Computed values

Formula  Case  Theory  Remark  Nuclear quadrupole coupling constant C_Q of ⁶⁷Zn [MHz]  Quadrupole asymmetry parameter η
a-InGaZnO4 obtained at a quenching rate of 270 K ps⁻¹  Zn atom (neighbours O at 1.91, 1.93 and 2.09 Å; H at 1.72 Å; nearest metal In at 3.16 Å; 1.72 Å from the defect) at an O vacancy holding one H (charge +1; as H on metal; the missing O was bonded to 2 In and 1 Zn; nearest metals Zn at 1.9 Å, In at 2.1 Å, In at 2.3 Å, Ga at 3.2 Å and Ga at 3.3 Å)  HSE06 on r²SCAN geometries  such values missed their lab check; a learned potential made the glass  18.1  0.60